Computed values

## rhombohedral Sb2Te3 [R-3m], +3.6% shear strain between [1-100] and [11-20]
HSE06+D3(BJ) results
remark: doubtful: the gap is so narrow that the bands may be crossed or inverted
computed minimum direct band gap: 0.111 eV

## rhombohedral ordered Sn0.4Ge0.6S0.4Se0.6 [R3m, No. 160], under uniaxial strain of -1.5% in the [0001] direction
HSEsol results
computed minimum direct band gap: 0.401 eV